Calculations on the Cu interstitial (Cu_i) in 3R-InSe with r2SCAN+rVV10 yield a Bader charge of the Cu atom (defect charge +1) of 0.44 e.
Calculations on the tungsten–lead neutral-atom pair in isolation (lowest electronic state found, relative to the separate atoms) with scalar-relativistic PBE0 (remark: not checked against measurements; lacks spin-orbit coupling, which matters here) yield an interaction energy (1.2 Å apart) of 146.9 eV, an interaction energy (1.3 Å apart) of 97.35 eV, an interaction energy (1.4 Å apart) of 64.79 eV, an interaction energy (1.5 Å apart) of 42.82 eV, an interaction energy (1.6 Å apart) of 28.05 eV and an interaction energy (1.8 Å apart) of 11.25 eV.
With r2SCAN+rVV10, we obtain for a free-standing (011) film of 6 cation layers cut from polar orthorhombic (Pca21) HfO2 (polar axis c, bare) (remark: not checked against measurements) an energy of the crystal that it was cut from relative to the bulk monoclinic (P21/c) phase of 44.8 meV per cation.
Calculations on tetragonal OsNb2B2 (P4/mnc, no. 128) (r2SCAN structure) with r2SCAN with spin–orbit coupling yield a product ρλ of resistivity and mean free path (constant mean free path, along a) of 22.0 ×10⁻¹⁶ Ω m², a product ρλ of resistivity and mean free path (constant mean free path, along c) of 16.9 ×10⁻¹⁶ Ω m² and a product ρλ of resistivity and mean free path (constant mean free path, from the conductivity's mean over directions) of 20.0 ×10⁻¹⁶ Ω m².
With scalar-relativistic r2SCAN, we obtain for the chlorine–molybdenum neutral-atom pair in isolation (lowest electronic state found, relative to the separate atoms) (remark: not checked against measurements) an interaction energy (0.6 Å apart) of 756.8 eV, an interaction energy (0.7 Å apart) of 466.0 eV, an interaction energy (0.8 Å apart) of 293.2 eV, an interaction energy (0.9 Å apart) of 183.7 eV, an interaction energy (1 Å apart) of 115.2 eV and an interaction energy (1.1 Å apart) of 74.17 eV.
Calculations on B on C's site next to B on Si's site in 4H-SiC (P63mc) (4H polytype, charge -1, spin 1/2, on the hexagonal site of Si and the quasi-cubic site of C, about Cs symmetry, nucleus: Si with 4 C at 1.88 to 1.90 Å, 4.65 Å from the atom with the most spin, mean of 2 alike) with HSE06 (remark: the isotropic part lacks core polarization) yield a principal ²⁹Si hyperfine value (smallest in size) of -18.0 MHz, a principal ²⁹Si hyperfine value (middle in size) of -18.5 MHz and a principal ²⁹Si hyperfine value (largest in size) of -29.8 MHz.
With r2SCAN-D4//ωB97X-D3(BJ), we obtain for the Ir(C2H5)F5···Zn(C2H5)F product complex formed by gas-phase ligand exchange between IrF6 and Zn(C2H5)2 (quartet) (remark: not checked against measurements; strong spin-orbit coupling is left out) an enthalpy at 298 K relative to the separated reactants of -310.3 kJ/mol.
Calculations on the nearest metal to an H on metal at interstitial H (charge -1) in amorphous indium gallium oxide with an atomic In:Ga ratio of 2:1 with r2SCAN (remark: such values missed their lab check, which had only other elements; a learned potential made the glass; some sites include a lasting rearrangement of the glass; most sites probably have a lower form) yield a size of the quadrupole coupling C_Q of ¹¹⁵In (mean over 6 sites where that is In) of 222 MHz, a size of the quadrupole coupling C_Q of ¹¹⁵In (lowest of 6 sites where that is In) of 119 MHz, a size of the quadrupole coupling C_Q of ¹¹⁵In (highest of 6 sites where that is In) of 384 MHz and a scatter (1σ) of the size of the quadrupole coupling C_Q of ¹¹⁵In (over 6 sites where that is In) of 101 MHz.
Calculations on the reaction cyclo[CCCHCHCH]* → CHCHCHCC* on Si-terminated CoSi2(111) with RPBE//rev-vdW-DF2 (remark: not checked against measurements) yield a reaction energy (each species adsorbed separately) of 0.66 eV.
With r2SCAN+rVV10, we obtain for polar orthorhombic (Pca21) ZrO2 with Ti on 12.5% of the cation sites (stress-free, one quasi-random Zr28Ti4O64 cell, single domain, axis 1 the long one and 3 along the polarization as counted from fluorite) (remark: not checked against measurements; uncertain, as one strain is very soft) a piezoelectric constant d33 of -5.5 pm/V, a piezoelectric constant d31 of -16.0 pm/V, a piezoelectric constant d32 of -4.6 pm/V, a piezoelectric constant d15 of -8.0 pm/V and a piezoelectric constant d24 of 7.4 pm/V.
With r2SCAN, we obtain for an O atom (bonded to 1 In and 2 Zn; to 1 In and 3 Zn without the defect; 2.92 Å from the defect) at an O vacancy holding two H (charge +2; as one H on metal and a hydroxyl; the missing O was bonded to 1 In and 3 Zn; nearest metals Zn at 1.9 Å, Zn at 2.2 Å, In at 2.3 Å, Zn at 2.8 Å and Zn at 3.1 Å) in amorphous In-Zn oxide (In:Zn = 1:5) (remark: such values missed their lab check; a learned potential made the glass) a quadrupole coupling C_Q of ¹⁷O of 3.83 MHz and a field-gradient asymmetry η of 0.43.
Calculations on the reaction N-H* + RuCpEt(CO)2 → N-RuEt(CO)2* + CpH (RuCpEt(CO)2 = dicarbonyl(cyclopentadienyl)(ethyl)ruthenium) at a full inhibitor layer of acetylacetone (enol) (bound by Hacac + NH2* → C5H7O2* + NH3; 3.4 per nm²) on amorphous Si3N4 with 4.3 NH2 and 4.3 NH per nm² (1.16 nm² cell, gas at 10 Pa) with transition-state theory on optB88-vdW//r2SCAN+rVV10 (remark: not checked against measurements; from a constrained structure, not a true saddle; its edge-sharing tetrahedra may be unusually reactive; one patch of a glass that a learned potential made; the final products' energy is unknown; the slab has a lower form; with estimated vibrations) yield a log10 of the net rate per site in s⁻¹, ignoring competing reactions (150 °C) of -58.1, a log10 of the net rate per site in s⁻¹, ignoring competing reactions (250 °C) of -47.4 and a log10 of the net rate per site in s⁻¹, ignoring competing reactions (350 °C) of -40.0.
Calculations on Ga on Al's site in alpha-Al2O3 (R-3c) (charge -2, Ga relaxed off the site, no free-carrier scattering, 1e20 defects/cm³, averaged over directions) with r2SCAN + T-matrix and Boltzmann transport (remark: this method missed its lab check on dopants that give free carriers; the defect's scattering is probably a little low; may not be converged in the phonon mesh) yield a lattice thermal conductivity at 300 K (with only the defect's force-constant change) of 29.6 W/(m K).
Calculations on the reaction GaCl3 → GaCl2* + Cl* at a full inhibitor layer of aniline (bound by aniline → C6H6N* + ½ H2; 2.6 per nm²) on clean molybdenum (110) surface (1.54 nm² cell) with optB88-vdW//r2SCAN+rVV10 (remark: not checked against measurements; the inhibitors move aside, over an unknown barrier) yield a reaction energy (from the separated reactants to the adsorbed products) of -1.26 eV.
With HSE06-D3(BJ) on r2SCAN+rVV10 geometries, we obtain for a pristine free-standing h-BN monolayer with one O atom on its surface (at the transition state for passing through) (remark: bonds of the sheet break open) a calculated gap between the filled and empty levels at Γ (in a periodic sheet of 72 atoms) of 5.38 eV.
Calculations on the etch step Cl2(g) → Cl (near the surface, with no covalent bond to it) + Cl (on a further Si), with none of the surface's bonds parted (the first reaction of Cl2 near the Si-Ge back bond of (*Ge)SiCl3; once the site has reacted with 2 Cl2; Ge in place of three of the site's Si neighbours) on silicon (100)-(2×1) with a single chlorine on each dimer atom (1.18 nm² cell) with RPBE//r2SCAN+rVV10 (remark: not checked against measurements; includes the strain of a crowded layer; the product is barely a minimum) yield a reaction energy (from the separated reactants to the product) of 2.00 eV.
With HSE06-D3(BJ)//r2SCAN+rVV10, we obtain for the reaction O-H* + Ru(EtCp)(NC4H4) → O-Ru(EtCp)* + pyrrole (Ru(EtCp)(NC4H4) = (ethylcyclopentadienyl)(pyrrolyl)ruthenium) on methylated amorphous SiO2 (a model of SiOCH), with 2.8 Si-CH3 and 1.4 OH per nm² (1.45 nm² cell) (remark: r2SCAN+rVV10 missed its lab check on barriers; one patch of a glass that a learned potential made; the slab may have a lower form) an activation barrier (from the adsorbed state) of 1.41 eV and a transition-state energy (relative to the separated reactants) of 0.21 eV.
With RPBE//rev-vdW-DF2, we obtain for the reaction [Al(N(CH3)2)3]2(g) + 1/2 [RhCl3]2(g) → RhAl(s) + AlCl3(g) + 6 CH3NCH2(g) + 3 H2(g) (remark: this method missed its lab check, putting depositions too far uphill) an electronic reaction energy of 1.24 eV, a reaction free energy with each gas at 1 bar (200 °C) of -6.14 eV, a reaction free energy with each gas at 1 bar (300 °C) of -7.44 eV and a reaction free energy with each gas at 1 bar (400 °C) of -8.74 eV.
Calculations on the reaction NH3* → NH2* + H* on Rh(111) precovered with 6.0 N per nm² (1.01 nm² cell) with r2SCAN+rVV10//rev-vdW-DF2 (remark: not checked against measurements; the layer rearranges into a lower form than its reference; the layer has a lower arrangement that the search missed; the slab's lower magnetic state isn't used) yield a reaction energy (each species adsorbed separately) of 0.73 eV.
With PBE0-D3(BJ)/SMD//B3LYP-D4 with no outer waters, we obtain for the aqueous conversion of [RuO2F2(OH)]⁻ (trigonal bipyramidal, triplet) to [RuO2F2(OH)]⁻ (trigonal bipyramidal, singlet) (remark: not checked against measurements) a standard Gibbs energy change at 25 °C of 13.2 kJ/mol.
With PBE0-D3(BJ), we obtain for gaseous GeCl3(NSi2H6) (NSi2H6: disilylamido) a dipole moment of 1.61 D, a HOMO energy of -8.25 eV, a calculated HOMO-LUMO gap of 6.41 eV, a zero-point energy of 161.5 kJ/mol, a standard entropy at 298 K of 460 J/(mol K) and a harmonic wavenumber of the strongest infrared band of 923 cm-1.
Calculations on electron-impact ion-pair formation from gas-phase Al(CF3) giving Al⁺ + CF3⁻ with B2GP-PLYP-D3(BJ)//ωB97X-D3(BJ) (remark: not checked against measurements) yield a thermochemical threshold energy at 0 K of 7.23 eV.
Calculations on a W-on-Zr substitution (WZr) in monoclinic ZrO2 (net spin 1 μB at charge +1 and 2 μB at charge 0) with r2SCAN (remark: from an extrapolated curve; such barriers missed their lab check, and real ones can be far lower) yield a classical capture barrier from the configuration-coordinate curves (electron capture at charge +1) of 0.06 eV.
With ωB97M-V//r2SCAN+rVV10, we obtain for the reaction Al(CH3)2* + F* → AlF(CH3)2(g) at the added Al atom (originally bonded to 5 F) on α-AlF3(01-12) with one added AlF3 unit (1.92 nm² cell) (remark: not checked against measurements) a desorption energy of the etch product of 2.84 eV.
With DLPNO-CCSD(T)/CBS//B3LYP-D4 plus ωB97M-V/SMD solvation with no outer waters and a literature proton hydration energy, we obtain for the aqueous equilibrium [Zr(OH)(H2O)6]³⁺ + H2O ⇌ [Zr(OH)2(H2O)6]²⁺ + H⁺ (remark: the same calculation in ωB97M-V/SMD missed its lab check; the method's mean absolute error on like measurements is 4.4 log units) a pKa at 25 °C of -2.5.
Calculations on an inhibitor layer of methanesulfonic acid (bound by MeSO3H → CH3SO3* + ½ H2) on pristine (100) surface of TiN (1.78 nm² cell) with r2SCAN+rVV10 (remark: this method missed its lab check on layers' densities and losses; its electronic state is in doubt) yield a reaction energy per added molecule (from 5.6 to 6.2 per nm²) of 3.34 eV.
With rev-vdW-DF2//r2SCAN+rVV10, we obtain for the reaction Mo(PhEt)2 → C16H19Mo* + H* (by C-H scission; Mo(PhEt)2 = bis(ethylbenzene)molybdenum) at a full inhibitor layer of butanethiol (bound by BuSH → C4H9* + S* + ½ H2; 2.7 per nm²) on bare W(110) (1.48 nm² cell) (remark: not checked against measurements; a structure isn't fully relaxed; an unconfirmed saddle; the inhibitors move aside, over an unknown barrier) a transition-state energy (relative to the separated reactants) of 0.66 eV and a shift of the transition-state energy by the inhibitor (inhibited less uninhibited surface, each at its best site) of 3.90 eV.
Calculations on e + BiBr → Bi+ + Br- + e (ion-pair production, gas phase) with PBE0-D3(BJ)//ωB97X-D3(BJ) (remark: not checked against measurements; an atom's spin-orbit lowering may be too small) yield a thermochemical threshold energy at 0 K of 6.82 eV.
Calculations on Li impurity in cubic TaC (Fm-3m, no. 225) (rich limits set by the pure elements or spontaneous vacancies, ignoring other compounds) with r2SCAN (remark: this method missed its lab check; may not be converged with the cell's size; this route is in doubt) yield an equilibrium activation energy of diffusion by Ta vacancies, from its most stable site (Ta-rich) of 7.51 eV and an equilibrium activation energy of diffusion by Ta vacancies, from its most stable site (C-rich) of 6.88 eV.
With r2SCAN with semicore states, we obtain for an In atom (bonded to 5 O at 2.04 to 2.33 Å) in amorphous indium zinc oxide with an atomic In:Zn ratio of 2:1 (defect-free, quenched sample 1) (remark: such values missed their lab check, which had only other elements; a learned potential made the glass) a quadrupole coupling C_Q of ¹¹⁵In of -172 MHz.
With ωB97M-V//ωB97X-D3(BJ), we obtain for the gas-phase reaction HfI4 + Si(OOH)(OSiH3)3 → Hf(OOSi(OSiH3)3)I3 + HI (second reactant: a molecular model of a hydroperoxide; surface modeled: silica) (remark: not checked against measurements; the new group bends back onto the metal, which a surface may not allow) a reaction enthalpy at 298 K of -56.1 kJ/mol, a Gibbs energy of reaction at 100 °C and 1 bar of -31.7 kJ/mol, a Gibbs energy of reaction at 200 °C and 1 bar of -26.1 kJ/mol, a Gibbs energy of reaction at 300 °C and 1 bar of -20.7 kJ/mol and a Gibbs energy of reaction at 400 °C and 1 bar of -15.6 kJ/mol.
With PBEsol + defect scattering theory, we obtain for a Cu monovacancy (VCu) in monoclinic AlCu (C2/m, no. 12) (the 2a Cu site, cell with β = 125°) (remark: not checked against measurements) a residual resistivity in the dilute limit (averaged over directions) of 3.38 μΩ cm per at.%.